r2SCAN+rVV10 gives a Co atom (bonded to N and 3 C) of gaseous tricarbonyl(nitrosyl)cobalt (Co(CO)3(NO)) (isolated molecule) a bond length Co-N of 1.64 Å and a bond length Co-C of 1.78 Å.